First-principles data

compound; case; functional; remark; infrared intensity per cell for polarization perpendicular to the surface [km/mol]
low-cristobalite SiO2(101) (single-silanol coverage: 4.9 nm⁻²); band of the bend of OH bonded to Hf and Si (one mode per cell) at the reacting site after the step O-H* + HfCp(NMe2)3 → O-Hf(NMe2)3* + CpH, A_cell = 1.6 nm²; rev-vdW-DF2; "not checked against measurements; the product may have lower forms"; 49